## Co8Ni3Cu3 (P4/mmm)
PBEsol+DMFT at 600 K with a fixed double counting results
DMFT magnetic-ion character of the band-edge states (lesser of the two edge values, 0 if there is no gap or a broad band defines it): 0.0 %

## Ba3SiO4Te (P1)
GGA-PBE results
heat of formation: -2.6 eV per atom

## Li5V3O8 (C2)
r²SCAN results
highest magnetic moment on any atom: 1.16 Bohr magnetons
net magnetization: 0.00 T
lowest energy among non-FM spin configurations, referenced to FM: -11 meV per magnetic atom

## RuBeSi (Cmcm)
r²SCAN results
volume per atom: 11 Å³/atom

## InBO2 (R3)
r²SCAN results
heat of formation: -1.9 eV per atom

## MnTcSb2O6 (R3)
HSE06 results
calculated minimum direct energy gap: 2.23 eV

## CdB2O4 (C2/c)
r²SCAN results
D_calc: 4.44 g/cc
energy relative to competing phases: 36 meV atom⁻¹
atomisation energy per atom: 5.77 eV per atom

## Li2Mn2Hg13O3 (P-1)
r²SCAN results
magnetic moment: 0.0 μ_B/atom